P for Si in plane 1 (site 4, with 2 Ti and 3 Ge as neighbours) at a contact of amorphous Ti0.62(Si,Ge)0.38 on Si0.5Ge0.5, sample 1 was studied in r2SCAN meta-GGA, where its volume added by the dopant equals -0.688 Å³, its energy left once the dopant is taken out equals 0.0011 eV and its volume change left once the dopant is taken out, in size equals 0.18 Å³.

Within r2SCAN meta-GGA, the Ge-site As impurity in an a-Ti0.50(Si,Ge)0.50 film contacting Si0.5Ge0.5 (site 3 of sample 11, coordination shell of 1 Ti and 3 Ge) is found to have a volume added by the dopant of 4.18 Å³, an energy left once the dopant is taken out of 0.12 eV and a volume change left once the dopant is taken out, in size of 2.6 Å³.